compound & symmetry & system & functional & remark & principal ²⁷Al hyperfine coupling of smallest magnitude [MHz] & ²⁷Al principal hyperfine constant A$_{ii}$ (middle in magnitude) [MHz] & ²⁷Al principal hyperfine constant A$_{ii}$ (largest in magnitude) [MHz] \\
\hline
wurtzite AlN & P63mc & Mg on Al's site next to Sc on Al's site, charge 0, spin 1/2, about Cs symmetry, nucleus: Al with 4 N at 1.89 to 1.90 Å, 2.86 Å from the atom with the most spin & HSE06 & the isotropic part lacks core polarization & 7.70 & 7.70 & 8.96 \\